Computed values

| Crystal | Symmetry | Case | Method | Shortest Zn–Se separation, defect charge 0 [Å] | off-centre displacement of the Zn atom at charge 0 [Å] | Shortest Zn–Se separation, defect charge -2 [Å] | off-centre displacement of the Zn atom at charge -2 [Å] |
|---|---|---|---|---|---|---|---|
| alpha-GeSe | Pnma, no. 62 | Zn at the Ge position | r²SCAN+rVV10 | 2.35 | 0.85 | 2.60 | 0.44 |